Simulation summary

* PdPtNi6 [Pmm2]: DFT (PBEsol) V/N 11.6 A^3/atom
* ordered K0.5Na0.5I [No. 166], (0001) plane strained biaxially by -3%: PET-MAD-S 1.6 (machine-learned potential) V/N 37.1 A^3/atom
* Hf5S2Se8 [P-3m1]: PBE+D3(BJ) V/N 23.7 A^3/atom
* Zr3TaC4 [No. 221]: PW91 V/N 12.5 A^3/atom
* AgAu4Pd [P-6m2], at 12 GPa: DFT (PBEsol) V/N 16.0 A^3/atom
* CuGaTi2Se6 [No. 123]: MACE-MPA-0 (machine-learned potential) V/N 23.8 A^3/atom
* CsInSn2O6 [No. 123]: DFT (PBE) V/N 14.1 A^3/atom
* Pt2GeSi [Pmc21], -1.2% uniaxial strain along [001]: DFT (PBEsol) V/N 15.5 A^3/atom
* Ni3Sn2Sb2 [No. 8], (001) plane strained biaxially by -2%: DFT-LDA V/N 17.0 A^3/atom
* ordered Ga0.5Al0.5P [No. 160], (0001) plane strained biaxially by +2.4%: PET-OMAD-S (machine-learned potential) V/N 21.0 A^3/atom
* Ta3VSe10 [No. 81]: PET-MAD-S 1.6 (machine-learned potential) V/N 26.9 A^3/atom
* Zr3Se4Te2 [No. 12], at p = 1.5 GPa: DFT (PBE) V/N 27.0 A^3/atom